Relaxed structures from a DFT study of interstitial O in amorphous Ga-Zn oxide (Ga:Zn = 2:1)

They can include metastable forms and reference structures, such as a clean host or a free molecule. Learned potentials proposed many of the starting structures, and made any amorphous part.

A periodic cell (Ga48O97Zn24), relaxed in r2SCAN:
169
Lattice="12.7984 0 0 0 12.7984 0 0 0 12.7984" pbc="T T T"
O 7.613 9.255 0.118
O 0.484 0.442 0.185
Ga 12.544 4.721 0.159
O 10.368 1.47 0.404
O 6.595 4.201 0.368
O 5.184 11.098 0.726
Zn 12.523 7.874 0.847
Ga 9.701 12.582 0.766
O 9.693 4.092 0.931
O 8.976 6.586 0.91
Ga 3.445 1.414 0.98
O 5.337 1.442 1.048
Ga 4.505 7.479 1.027
O 7.841 12.624 1.146
Zn 2.969 4.572 1.176
Zn 7.16 5.904 1.187
O 12.366 3.098 1.253
Zn 9.009 8.527 1.336
Ga 6.421 9.93 1.379
O 12.074 5.987 1.584
Ga 10.622 2.741 1.739
O 2.418 2.779 1.674
Ga 6.004 3.035 1.75
O 10.91 8.908 1.666
O 2.788 12.781 1.882
O 3.832 6.115 2.029
Zn 0.916 12.555 2.048
O 7.745 2.613 2.054
Zn 10.239 5.604 2.137
O 5.549 8.498 2.213
O 1.052 7.825 2.315
Zn 4.018 11.472 2.3
O 10.647 12.11 2.279
Ga 11.429 10.488 2.519
O 0.457 10.695 2.523
Ga 0.881 2.732 2.694
O 7.532 10.502 2.745
O 4.811 3.732 2.94
Ga 7.173 12.314 2.878
O 6.693 5.806 3.021
O 3.34 9.834 3.111
O 0.2 1.116 3.211
Ga 0.465 6.247 3.183
Ga 1.557 9.348 3.189
O 10.254 2.299 3.441
O 8.63 8.053 3.37
O 5.415 12.287 3.427
O 0.498 4.358 3.465
Ga 4.905 5.669 3.533
Zn 10.554 8.124 3.636
Zn 11.218 0.614 3.745
Ga 8.424 2.383 3.738
Ga 4.712 8.919 3.919
O 8.071 0.558 4.03
O 9.621 5.423 3.977
Ga 8.028 6.382 4.111
O 10.875 9.917 4.215
O 11.882 6.975 4.263
Zn 7.649 9.407 4.407
Ga 4.148 3.188 4.633
O 4.518 7.255 4.593
O 2.344 2.956 4.671
O 1.629 6.185 4.732
Ga 4.621 0.017 4.985
O 1.5 9.218 5.043
O 2.82 12.499 4.962
O 7.779 3.336 5.11
O 5.815 9.799 5.085
O 5.193 1.797 5.231
Ga 1.152 4.39 5.307
O 4.592 4.868 5.259
Ga 10.956 5.749 5.277
O 10.61 12.47 5.413
Zn 1.887 1.246 5.655
O 7.426 6.964 5.684
Zn 8.69 12.615 5.668
Ga 11.304 10.701 5.762
Zn 1.965 11.007 5.793
Ga 1.523 7.608 5.897
O 12.12 4.583 5.964
O 7.959 10.687 5.977
O 0.157 1.876 6.089
O 0.109 11.597 6.073
Ga 6.84 2.344 6.265
Ga 4.34 6.416 6.276
Ga 11.898 0.512 6.606
O 10.173 6.89 6.587
O 5.101 12.263 6.675
Ga 5.935 10.642 6.799
O 9.14 10.418 6.851
O 7.806 0.884 6.973
O 1.876 4.474 7.078
O 2.889 7.165 7.095
Zn 11.688 3.241 7.218
Ga 8.377 6.605 7.158
O 0.293 7.279 7.25
O 10.566 1.71 7.285
O 11.595 9.733 7.339
O 2.862 1.596 7.429
Ga 11.438 7.891 7.564
Zn 4.717 1.266 7.706
O 5.84 2.93 7.655
O 5.499 6.393 7.718
O 4.881 9.337 7.748
O 2.02 10.548 7.754
Ga 0.205 10.852 8.143
Ga 2.074 3.036 8.167
O 8.135 5.149 8.219
Zn 1.571 6.073 8.171
Ga 9.141 1.204 8.268
O 7.865 8.005 8.334
O 12.306 12.58 8.282
Zn 6.152 4.686 8.415
Ga 5.966 7.987 8.502
O 6.764 11.121 8.507
Ga 8.587 10.961 8.584
O 0.277 2.738 8.782
Ga 3.399 9.959 8.792
O 10.867 4.324 8.924
O 9.5 12.413 9.131
O 8.412 2.485 9.296
O 10.915 7.613 9.303
Ga 9.112 4.161 9.434
Ga 0.142 1.003 9.47
O 5.245 0.953 9.63
Ga 9.204 8.143 9.685
Ga 5.74 11.965 9.85
O 2.784 3.359 9.857
Ga 12.353 4.097 9.927
O 0.809 5.52 9.897
O 2.506 8.769 9.971
O 8.995 9.912 10.034
O 12.649 10.548 9.97
O 1.752 0.49 10.105
Zn 6.638 2.35 10.112
O 4.236 10.957 10.133
O 6.093 4.216 10.277
O 5.561 8.168 10.276
Zn 3.463 1.618 10.385
Zn 10.936 11.818 10.497
Zn 12.336 6.991 10.585
O 11.642 0.833 10.731
O 3.77 5.983 10.779
Ga 3.808 7.773 10.875
Ga 1.068 9.637 11.021
O 8.636 7.19 11.101
Ga 2.482 4.681 11.155
O 8.864 4.386 11.284
O 6.737 11.966 11.397
O 12.478 3.333 11.572
Zn 6.902 7.854 11.641
Ga 5.292 4.908 11.735
Zn 8.253 10.742 11.674
O 11.391 5.789 11.802
O 0.216 8.266 11.846
Ga 1.774 12.631 11.826
O 7.444 1.863 11.905
Ga 9.59 5.896 12.048
O 3.404 0.709 12.087
Zn 3.962 10.55 12.111
O 2.012 10.83 12.058
O 9.957 11.453 12.181
Ga 12.065 1.664 12.33
O 3.884 3.908 12.363
O 3.781 8.553 12.55
Ga 6.57 0.476 12.736
Ga 8.248 3.283 12.739
O 1.515 5.16 12.69
O 5.806 6.605 12.707

A periodic cell (Ga48O97Zn24), relaxed in HSE06:
169
Lattice="12.7984 0 0 0 12.7984 0 0 0 12.7984" pbc="T T T"
Ga 12.529 4.723 0.149
O 7.601 9.254 0.132
O 0.484 0.454 0.179
O 10.375 1.451 0.394
O 6.595 4.197 0.372
O 5.164 11.066 0.74
Zn 12.525 7.869 0.845
Ga 9.702 12.573 0.767
O 9.664 4.076 0.92
O 8.968 6.579 0.903
Ga 3.442 1.411 0.981
O 5.335 1.452 1.029
Ga 4.505 7.468 1.029
O 12.337 3.11 1.246
Zn 2.959 4.568 1.178
Zn 7.154 5.895 1.194
O 7.844 12.627 1.15
Zn 9.007 8.518 1.338
Ga 6.408 9.92 1.39
O 12.071 5.981 1.583
Ga 10.594 2.726 1.715
O 2.417 2.772 1.68
O 10.908 8.909 1.659
Ga 6.006 3.03 1.754
O 2.792 12.778 1.878
O 3.837 6.107 2.031
Zn 0.922 12.557 2.043
O 7.729 2.598 2.081
Zn 10.233 5.59 2.122
O 5.536 8.49 2.217
O 1.049 7.823 2.32
Zn 4.021 11.476 2.317
O 10.652 12.097 2.27
Ga 11.441 10.483 2.499
O 0.464 10.689 2.509
Ga 0.854 2.735 2.655
O 7.51 10.502 2.752
O 4.823 3.731 2.949
Ga 7.176 12.313 2.881
O 6.694 5.817 3.029
O 3.337 9.832 3.119
O 0.194 1.125 3.192
Ga 0.46 6.247 3.182
Ga 1.557 9.345 3.187
O 10.245 2.286 3.417
O 0.546 4.362 3.444
O 8.632 8.062 3.373
O 5.422 12.314 3.425
Ga 4.908 5.669 3.534
Zn 10.556 8.139 3.638
Zn 11.217 0.613 3.734
Ga 8.422 2.361 3.747
Ga 4.702 8.913 3.921
O 8.091 0.533 4.037
O 9.622 5.436 3.969
Ga 8.034 6.392 4.107
O 11.871 6.968 4.25
O 10.917 9.923 4.203
Zn 7.626 9.405 4.416
Ga 4.167 3.196 4.644
O 4.514 7.252 4.592
O 2.371 2.969 4.71
O 1.614 6.189 4.735
Ga 4.638 0.03 4.988
O 1.505 9.218 5.04
O 2.844 12.508 4.98
O 7.808 3.31 5.128
O 5.793 9.797 5.089
O 5.207 1.807 5.246
Ga 1.164 4.391 5.298
O 4.602 4.877 5.26
Ga 10.957 5.747 5.269
O 10.64 12.454 5.416
Zn 1.911 1.261 5.673
O 7.448 6.976 5.68
Ga 11.38 10.705 5.732
Zn 8.714 12.595 5.676
Zn 1.996 11.004 5.804
O 12.117 4.564 5.925
Ga 1.523 7.61 5.894
O 7.929 10.676 6.011
O 0.167 1.864 6.097
O 0.149 11.611 6.074
Ga 6.863 2.331 6.28
Ga 4.339 6.42 6.273
Ga 11.91 0.507 6.611
O 10.182 6.884 6.586
O 5.118 12.271 6.669
Ga 5.934 10.649 6.805
O 9.077 10.44 6.876
O 7.835 0.876 6.976
O 1.854 4.473 7.086
O 2.885 7.16 7.084
Zn 11.704 3.233 7.202
Ga 8.385 6.61 7.155
O 0.288 7.288 7.24
O 10.58 1.699 7.291
O 11.614 9.738 7.307
O 2.871 1.609 7.456
Ga 11.437 7.902 7.554
Zn 4.726 1.266 7.707
O 5.87 2.919 7.67
O 5.498 6.399 7.711
O 4.89 9.346 7.763
O 2.031 10.545 7.766
Ga 0.216 10.845 8.144
Ga 2.069 3.045 8.174
O 8.145 5.154 8.21
Zn 1.553 6.075 8.162
Ga 9.157 1.205 8.275
O 7.862 7.995 8.337
O 12.313 12.566 8.279
Zn 6.163 4.692 8.413
Ga 5.966 7.984 8.502
O 6.739 11.147 8.527
Ga 8.553 10.986 8.604
O 0.279 2.726 8.788
Ga 3.406 9.961 8.807
O 10.875 4.319 8.916
O 9.495 12.417 9.143
O 8.428 2.491 9.292
O 10.905 7.641 9.289
Ga 9.124 4.165 9.416
Ga 0.145 0.99 9.462
O 5.235 0.955 9.639
Ga 9.197 8.161 9.68
O 2.763 3.361 9.868
Ga 12.358 4.088 9.919
O 0.787 5.522 9.891
Ga 5.725 11.974 9.876
O 2.513 8.772 9.98
O 8.957 9.919 10.036
O 12.652 10.532 9.961
O 1.746 0.476 10.106
Zn 6.639 2.358 10.088
O 4.235 10.953 10.149
O 6.089 4.224 10.279
O 5.555 8.154 10.273
Zn 3.445 1.609 10.377
Zn 10.925 11.816 10.503
Zn 12.321 6.991 10.58
O 11.655 0.819 10.726
O 3.763 5.981 10.78
Ga 3.807 7.766 10.876
Ga 1.065 9.634 11.021
O 8.639 7.215 11.101
Ga 2.487 4.677 11.163
O 8.863 4.413 11.262
O 6.727 11.983 11.417
O 12.441 3.335 11.568
Zn 6.896 7.855 11.644
Ga 5.287 4.913 11.733
Zn 8.238 10.743 11.689
O 11.378 5.804 11.812
O 0.212 8.266 11.84
Ga 1.767 12.632 11.827
O 7.453 1.877 11.895
Ga 9.583 5.917 12.035
O 3.378 0.726 12.09
Zn 3.941 10.53 12.127
O 1.996 10.832 12.055
O 9.948 11.445 12.186
Ga 12.059 1.66 12.317
O 3.885 3.923 12.366
O 3.777 8.53 12.551
Ga 6.59 0.503 12.74
Ga 8.236 3.313 12.695
O 1.503 5.137 12.682
O 5.804 6.598 12.707

A periodic cell (Ga48O96Zn24), relaxed in r2SCAN:
168
Lattice="12.7984 0 0 0 12.7984 0 0 0 12.7984" pbc="T T T"
O 7.616 9.245 0.149
O 0.496 0.403 0.189
Ga 12.573 4.722 0.177
O 10.413 1.423 0.392
O 6.659 4.158 0.426
O 5.232 11.134 0.76
O 9.022 6.574 0.883
Zn 12.505 7.874 0.865
Ga 9.641 12.601 0.874
Ga 3.459 1.437 0.998
O 5.345 1.491 1.04
O 9.635 4.027 0.971
Ga 4.555 7.528 1.071
Zn 3.033 4.595 1.214
Zn 7.221 5.873 1.209
O 7.807 12.668 1.224
O 12.347 3.096 1.265
Zn 9.034 8.518 1.324
Ga 6.442 9.95 1.424
O 12.062 5.973 1.595
O 2.428 2.81 1.669
O 10.912 8.931 1.735
Ga 10.601 2.693 1.751
Ga 6.07 3.015 1.849
O 2.808 12.797 1.901
Zn 10.236 5.553 2.134
O 3.854 6.17 2.06
Zn 0.943 12.53 2.079
O 7.727 2.479 2.274
O 1.01 7.817 2.325
O 5.566 8.546 2.29
Zn 4.04 11.485 2.32
O 10.598 12.127 2.355
Ga 0.896 2.763 2.683
Ga 11.316 10.503 2.68
O 0.338 10.727 2.653
O 3.239 9.751 2.792
O 7.565 10.511 2.763
O 4.802 3.777 2.928
O 6.736 5.766 3.033
Ga 7.213 12.328 2.974
O 0.294 1.142 3.212
Ga 0.476 6.238 3.198
Ga 1.486 9.365 3.162
O 8.654 7.985 3.304
O 5.439 12.336 3.449
O 10.3 2.24 3.469
O 0.473 4.358 3.494
Ga 4.945 5.715 3.542
Zn 10.578 8.09 3.632
Zn 11.329 0.606 3.725
Ga 8.49 2.246 3.908
Ga 4.515 8.99 3.902
O 9.672 5.436 3.997
Ga 8.054 6.354 4.123
O 8.243 0.382 4.203
O 11.934 7.018 4.299
O 10.515 9.917 4.317
Zn 7.924 9.41 4.367
Ga 4.163 3.242 4.631
O 4.665 7.325 4.611
O 2.371 2.991 4.693
O 1.666 6.167 4.728
Ga 4.605 0.023 5.014
O 1.571 9.218 5.021
O 2.786 12.521 4.987
O 5.205 1.837 5.192
O 7.877 3.324 5.206
Ga 1.154 4.377 5.337
O 4.649 4.917 5.263
Ga 10.989 5.793 5.295
O 4.507 10.203 5.263
O 11.546 12.291 5.3
Zn 1.921 1.276 5.676
O 7.499 7.007 5.683
O 7.228 10.474 5.713
Zn 2.639 10.742 5.756
Ga 1.593 7.599 5.88
Ga 10.869 10.709 5.927
Zn 8.101 12.219 5.872
O 12.125 4.624 6.003
O 0.219 2.018 6.12
Ga 6.764 2.419 6.275
Ga 4.453 6.473 6.289
Ga 11.914 0.691 6.606
O 10.244 6.991 6.588
Ga 5.712 10.641 6.733
O 5.069 12.387 6.753
O 7.674 0.937 6.981
O 9.453 11.217 6.954
O 1.875 4.475 7.111
O 2.962 7.161 7.078
O 11.915 9.762 7.132
Ga 8.45 6.697 7.165
O 10.551 1.722 7.282
Zn 11.683 3.314 7.284
O 0.392 7.272 7.262
O 2.855 1.596 7.473
Ga 11.566 7.943 7.54
O 5.766 3.034 7.654
O 5.609 6.454 7.734
O 2.152 10.514 7.671
Zn 4.721 1.307 7.753
O 4.915 9.308 7.827
O 12.62 12.496 8.014
Ga 9.031 1.292 8.181
Ga 2.075 3.039 8.194
O 8.192 5.263 8.243
Zn 1.663 6.083 8.192
Ga 0.386 10.719 8.215
O 7.982 8.121 8.319
Zn 6.207 4.737 8.46
Ga 6.092 8.046 8.528
O 6.742 11.15 8.497
Ga 8.572 11.101 8.559
O 0.286 2.667 8.811
Ga 3.455 9.945 8.844
O 10.929 4.341 8.94
O 8.388 2.613 9.223
O 11.015 7.741 9.28
O 9.197 12.655 9.311
Ga 0.225 0.87 9.4
Ga 9.158 4.239 9.417
O 5.27 0.997 9.672
Ga 9.308 8.283 9.68
Ga 5.771 11.997 9.842
O 2.773 3.345 9.898
Ga 12.421 4.064 9.944
O 0.856 5.507 9.905
O 0.095 10.406 9.945
O 2.611 8.718 9.994
O 9.037 10.048 10.009
O 1.801 0.4 10.118
Zn 6.664 2.366 10.127
O 4.26 10.986 10.16
O 6.174 4.249 10.327
O 5.679 8.149 10.304
Zn 3.469 1.603 10.405
Zn 12.405 7.002 10.574
O 11.718 0.848 10.674
Zn 10.437 12.276 10.702
O 3.832 5.965 10.793
Ga 3.932 7.75 10.888
O 8.752 7.301 11.09
Ga 1.209 9.563 11.092
Ga 2.524 4.68 11.19
O 8.918 4.457 11.266
O 6.713 11.99 11.433
O 12.498 3.328 11.598
Zn 6.98 7.816 11.681
Zn 8.17 10.715 11.678
Ga 5.33 4.909 11.777
O 11.446 5.799 11.789
O 7.518 1.842 11.902
O 0.286 8.222 11.889
Ga 1.808 12.581 11.857
Ga 9.657 5.969 12.013
O 3.403 0.718 12.113
Zn 4.039 10.567 12.14
O 2.083 10.795 12.146
Ga 12.122 1.655 12.338
O 9.837 11.459 12.292
O 3.922 3.917 12.393
O 3.887 8.563 12.541
Ga 8.273 3.323 12.645
O 1.547 5.153 12.719
Ga 6.567 0.497 12.773
O 5.857 6.592 12.755

A periodic cell (Ga48O97Zn24, charge -1, net moment 1 μB), relaxed in r2SCAN:
169
Lattice="12.7984 0 0 0 12.7984 0 0 0 12.7984" pbc="T T T"
Ga 6.641 0.549 0.026
Ga 12.519 4.709 0.149
O 7.634 9.261 0.119
O 0.511 0.47 0.191
O 10.387 1.415 0.433
O 6.616 4.196 0.403
Zn 12.553 7.853 0.814
O 5.162 11.015 0.785
Ga 9.732 12.518 0.772
O 9.662 4.059 0.932
O 8.99 6.573 0.85
Ga 3.473 1.451 1.002
O 5.362 1.496 1.061
Ga 4.521 7.482 1.058
Zn 2.95 4.584 1.185
Zn 7.181 5.925 1.183
O 7.885 12.624 1.217
O 12.316 3.1 1.259
Zn 9.086 8.517 1.315
Ga 6.459 9.903 1.415
O 12.067 5.983 1.549
O 10.968 8.948 1.46
O 2.389 2.793 1.666
Ga 10.567 2.708 1.755
Ga 6.054 3.058 1.83
O 2.873 0.053 1.981
O 3.831 6.114 2.042
Zn 1 12.599 2.043
Zn 10.236 5.632 2.127
O 7.742 2.554 2.186
O 5.607 8.452 2.239
O 0.697 10.679 2.242
O 1.065 7.822 2.318
Ga 11.665 10.433 2.279
Zn 4.044 11.473 2.349
O 10.716 11.995 2.252
Ga 0.837 2.736 2.67
O 7.563 10.459 2.79
Ga 7.225 12.269 2.949
O 4.788 3.739 2.953
O 6.691 5.769 3.008
O 0.191 1.104 3.201
Ga 0.418 6.274 3.179
Ga 1.626 9.344 3.177
O 3.436 9.812 3.154
O 8.705 7.959 3.258
O 0.517 4.376 3.443
O 10.263 2.216 3.458
Ga 4.908 5.679 3.545
O 5.458 12.284 3.468
Zn 11.213 0.522 3.729
Ga 8.448 2.3 3.847
O 9.592 5.295 3.944
Zn 10.494 8.333 3.912
Ga 4.844 8.945 3.974
O 11.749 9.786 4.022
O 8.131 0.456 4.147
Ga 8.06 6.348 4.06
O 11.757 6.928 4.186
Zn 7.815 9.407 4.52
Ga 4.136 3.195 4.647
O 4.553 7.273 4.613
O 2.335 2.963 4.697
O 1.579 6.214 4.737
Ga 4.639 0.025 5.01
O 1.622 9.229 5.039
O 2.837 12.502 4.982
O 5.989 9.794 5.145
O 5.193 1.814 5.239
O 7.801 3.312 5.176
Ga 10.918 5.677 5.231
O 9.636 9.637 5.213
Ga 1.152 4.411 5.29
O 4.581 4.878 5.27
O 10.598 12.373 5.408
O 7.457 6.952 5.627
Ga 11.311 10.599 5.618
Zn 1.888 1.242 5.665
Zn 1.988 11.013 5.824
Zn 8.644 12.419 5.796
O 12.12 4.551 5.932
Ga 1.547 7.636 5.903
O 0.14 1.803 6.093
O 0.106 11.538 6.113
Ga 6.814 2.342 6.305
Ga 4.355 6.429 6.285
Ga 11.87 0.437 6.597
O 10.178 6.796 6.588
O 7.978 10.785 6.712
O 5.103 12.279 6.703
Ga 6.023 10.699 6.895
O 7.772 0.895 6.992
O 1.85 4.473 7.077
Ga 8.365 6.591 7.126
O 2.893 7.15 7.103
O 10.555 1.69 7.239
Zn 11.72 3.188 7.178
O 0.294 7.321 7.244
O 11.504 9.727 7.301
O 2.866 1.605 7.435
Ga 11.407 7.885 7.518
O 5.815 2.927 7.704
O 5.517 6.409 7.721
Zn 4.71 1.233 7.761
O 4.883 9.366 7.759
O 2.013 10.546 7.777
Ga 0.157 10.82 8.088
Ga 9.128 1.222 8.232
Ga 2.068 3.038 8.168
O 8.112 5.143 8.201
Zn 1.547 6.076 8.155
O 7.863 8.008 8.29
O 12.277 12.561 8.298
Zn 6.136 4.695 8.439
Ga 5.965 8.015 8.501
Ga 8.363 11.041 8.534
O 0.27 2.726 8.778
Ga 3.404 9.986 8.819
O 6.557 11.189 8.769
O 10.871 4.311 8.894
O 9.488 12.378 8.997
O 8.429 2.483 9.311
O 10.894 7.624 9.271
Ga 9.119 4.169 9.395
Ga 0.131 0.988 9.466
Ga 9.195 8.208 9.634
O 5.185 1.022 9.718
O 2.763 3.398 9.856
Ga 12.342 4.09 9.92
O 0.798 5.517 9.883
O 8.917 9.97 9.948
O 12.624 10.507 9.926
O 2.512 8.761 9.966
O 1.75 0.528 10.118
Zn 6.641 2.36 10.113
Ga 5.594 12.037 10.057
O 4.113 10.983 10.241
O 6.101 4.23 10.307
O 5.56 8.172 10.282
Zn 10.878 11.809 10.403
Zn 3.433 1.697 10.463
Zn 12.323 7.002 10.542
O 11.63 0.806 10.731
O 3.772 5.99 10.787
Ga 3.807 7.78 10.884
Ga 1.055 9.634 10.987
O 8.64 7.255 11.06
O 8.865 4.444 11.238
Ga 2.463 4.712 11.154
O 6.692 12.017 11.528
O 12.453 3.319 11.566
Zn 6.904 7.876 11.649
Zn 8.206 10.753 11.642
Ga 5.283 4.916 11.759
O 11.392 5.78 11.754
O 0.256 8.231 11.808
Ga 1.773 12.63 11.818
O 7.501 1.886 11.91
Ga 9.599 5.96 11.98
O 3.392 0.713 12.124
O 1.953 10.827 12.068
O 9.919 11.465 12.118
Zn 3.892 10.51 12.212
Ga 12.051 1.645 12.33
O 3.869 3.914 12.365
O 3.756 8.52 12.576
Ga 8.261 3.35 12.671
O 1.494 5.155 12.687
O 5.81 6.607 12.71

A periodic cell (Ga48O97Zn24, charge -1, net moment 1 μB), relaxed in HSE06:
169
Lattice="12.7984 0 0 0 12.7984 0 0 0 12.7984" pbc="T T T"
Ga 6.654 0.571 0.027
Ga 12.51 4.711 0.143
O 7.614 9.262 0.116
O 0.507 0.484 0.184
O 10.389 1.403 0.413
O 6.616 4.193 0.403
O 8.984 6.569 0.846
Zn 12.563 7.848 0.819
O 5.131 10.994 0.788
Ga 9.732 12.515 0.767
O 9.636 4.043 0.922
Ga 3.469 1.438 1.004
O 5.357 1.502 1.046
Ga 4.519 7.471 1.056
Zn 2.947 4.576 1.189
Zn 7.174 5.915 1.186
O 7.889 12.634 1.214
O 12.29 3.112 1.253
Zn 9.064 8.517 1.293
Ga 6.434 9.899 1.405
O 10.96 8.924 1.523
O 12.072 5.976 1.555
Ga 10.543 2.691 1.73
O 2.393 2.782 1.67
Ga 6.053 3.053 1.827
O 2.867 0.041 1.972
O 3.842 6.106 2.044
Zn 0.995 12.59 2.035
Zn 10.235 5.602 2.1
O 7.724 2.537 2.201
O 5.591 8.452 2.235
O 10.723 12.003 2.236
O 1.073 7.814 2.321
Ga 11.658 10.442 2.313
O 0.683 10.667 2.256
Zn 4.047 11.476 2.364
Ga 0.818 2.732 2.632
O 7.538 10.463 2.765
Ga 7.223 12.27 2.941
O 4.806 3.74 2.963
O 6.701 5.785 3.014
O 0.187 1.11 3.181
Ga 0.445 6.257 3.178
Ga 1.628 9.34 3.176
O 3.432 9.814 3.171
O 8.707 7.978 3.26
O 10.25 2.21 3.432
O 0.578 4.37 3.422
Ga 4.92 5.681 3.546
O 5.461 12.304 3.466
Zn 11.213 0.53 3.726
Zn 10.562 8.261 3.716
Ga 8.443 2.275 3.846
O 9.614 5.332 3.937
Ga 4.838 8.943 3.976
O 11.641 9.799 4.039
O 8.138 0.432 4.146
Ga 8.074 6.359 4.059
O 11.809 6.916 4.201
Zn 7.794 9.387 4.475
O 4.56 7.272 4.612
O 2.371 2.97 4.739
Ga 4.162 3.203 4.658
O 1.6 6.202 4.738
Ga 4.652 0.032 5.015
O 1.606 9.219 5.031
O 2.856 12.502 5.007
O 5.983 9.792 5.142
O 7.824 3.291 5.179
Ga 10.938 5.688 5.231
O 5.208 1.819 5.253
Ga 1.175 4.403 5.285
O 4.598 4.887 5.269
O 9.532 9.783 5.283
O 10.624 12.393 5.415
O 7.474 6.943 5.628
Ga 11.311 10.607 5.63
Zn 1.92 1.254 5.69
Zn 1.987 11.004 5.825
Zn 8.661 12.397 5.796
O 12.128 4.529 5.894
Ga 1.543 7.627 5.894
O 0.159 1.788 6.103
O 0.11 11.528 6.125
Ga 6.84 2.332 6.313
Ga 4.355 6.434 6.28
Ga 11.885 0.434 6.606
O 10.189 6.793 6.588
O 5.126 12.286 6.697
O 7.965 10.791 6.75
Ga 6.029 10.703 6.9
O 7.81 0.897 6.988
O 1.838 4.47 7.088
Ga 8.379 6.592 7.123
O 2.891 7.15 7.09
Zn 11.743 3.183 7.163
O 0.291 7.316 7.232
O 10.582 1.686 7.266
O 11.512 9.719 7.295
O 2.881 1.616 7.467
Ga 11.411 7.885 7.516
O 5.85 2.917 7.713
O 5.512 6.412 7.715
Zn 4.726 1.233 7.762
O 4.895 9.376 7.773
O 2.02 10.541 7.784
Zn 1.539 6.079 8.15
Ga 0.163 10.813 8.083
Ga 9.148 1.223 8.24
Ga 2.07 3.045 8.179
O 8.127 5.144 8.193
O 7.862 7.992 8.294
O 12.287 12.551 8.299
Zn 6.152 4.702 8.434
Ga 5.967 8.011 8.496
Ga 8.338 11.067 8.557
O 0.277 2.719 8.785
Ga 3.409 9.989 8.826
O 6.54 11.218 8.786
O 10.883 4.315 8.894
O 9.483 12.383 9.014
O 8.445 2.487 9.309
O 10.886 7.638 9.265
Ga 9.133 4.169 9.379
Ga 0.133 0.98 9.459
Ga 9.19 8.22 9.629
O 5.177 1.024 9.727
O 2.746 3.398 9.872
Ga 12.352 4.082 9.913
O 0.783 5.52 9.882
O 8.884 9.971 9.949
O 12.624 10.494 9.916
O 2.515 8.767 9.975
O 1.742 0.519 10.121
Zn 6.641 2.369 10.088
Ga 5.58 12.045 10.079
O 4.11 10.981 10.25
O 6.101 4.24 10.306
O 5.553 8.161 10.273
Zn 10.876 11.805 10.41
Zn 3.417 1.684 10.453
Zn 12.311 6.999 10.545
O 11.64 0.796 10.726
O 3.764 5.991 10.785
Ga 3.806 7.777 10.88
Ga 1.047 9.633 10.985
O 8.646 7.277 11.064
O 8.866 4.465 11.219
Ga 2.469 4.711 11.164
O 6.679 12.03 11.547
O 12.424 3.323 11.564
Zn 6.897 7.872 11.639
Zn 8.193 10.762 11.645
Ga 5.279 4.923 11.752
O 11.382 5.796 11.774
O 0.237 8.241 11.808
Ga 1.764 12.632 11.82
O 7.5 1.898 11.898
Ga 9.592 5.974 11.97
O 3.371 0.723 12.126
O 1.932 10.83 12.064
O 9.914 11.451 12.125
Zn 3.865 10.492 12.215
Ga 12.045 1.643 12.315
O 3.872 3.933 12.368
Ga 8.247 3.373 12.631
O 3.752 8.499 12.574
O 1.486 5.137 12.685
O 5.809 6.601 12.707
